According to PBEsol, the band of the antisymmetric deformation of SiH3 bonded to C (mixed with the umbrella of SiH3 bonded to C; 2 modes per cell) at the reacting site after the step SiH4(g) → SiH3* + H* (at the two atoms of one dimer (bare Si and bare C)) on clean Si(001)-2×1 (2.4 nm² cell) (remark: not checked against measurements; the product may have lower forms; rough, from few k-points) has an infrared intensity per cell, sum of the two in-plane polarizations of 210 km/mol.
According to rev-vdW-DF2, the band of the bend of CH bonded to two C and Hf (mixed with the C-C stretch of CH bonded to two C and Hf; the highest in wavenumber of 6 such; 2 modes per cell) at the reacting site after the step O-Hf(C5H5)(NMe2)2* → O-HfH(C5H5)(NMe2)* + MeN=CH2 (earlier: HfCp(NMe2)3 binds at O-H and loses NMe2 as HNMe2) on low-cristobalite SiO2(101) (single-silanol coverage: 4.9 nm⁻²) (1.6 nm² cell) (remark: not checked against measurements; the product may have lower forms) has an I_IR per cell (E ⊥ surface) of 1.8 km/mol.
According to r2SCAN+rVV10, the band of the antisymmetric N-H stretch of weakly hydrogen-bonded NH2 bonded to Al (one mode per cell) at the reacting site after the step N-H* + Hf(NMe2)4 → N-Hf(NMe2)3* + HNMe2 on AlN(10-10) with 1 ML NH2 atop surface Al and 1 ML H atop surface N (one per site) (0.9 nm² cell) (remark: not checked against measurements; noisy force constants; the product may have lower forms) has an I_IR per cell (E ⊥ surface) of 0.2 km/mol.
At the r2SCAN+rVV10 level, the band of the antisymmetric N-H stretch of weakly hydrogen-bonded NH2 bonded to Si (4 modes per cell) at the reacting site before the step N-MoF5* + NH3 → N-MoF4(NH2)* + HF (earlier: MoF6 binds at N-H and loses F as HF; one surface proton had also moved) on NH2/NH-terminated β-Si3N4(0001) (6.0 NH2 nm⁻², 6.0 NH nm⁻²) (1.5 nm² cell) (remark: not checked against measurements) shows an I_IR per cell (E ⊥ surface) of 14 km/mol.
At the PBEsol level, the band of the bend of OH bonded to two Hf (the highest in wavenumber of 5 such; one mode per cell) on a-HfO2 with 6.7 surface OH sites per nm² (1.2 nm² cell) (remark: not checked against measurements; one small patch, and a learned potential made the glass) shows an I_IR per cell (E ⊥ surface) of 2.3 km/mol.
According to r2SCAN+rVV10, the band of the symmetric Hf-Cl stretch of Cl bonded to Hf (one mode per cell) at the reacting site after the step Ge-H* + HfCl4 → Ge-HfCl3* + HCl on Ge(111) slab with a single H atom adsorbed on every top-layer atom (1.2 nm² cell) (remark: not checked against measurements; this method's intensities are noisy on Si and Ge, and weak ones by twofold or more; the product may have lower forms) has an I_IR per cell (E ⊥ surface) of 13 km/mol.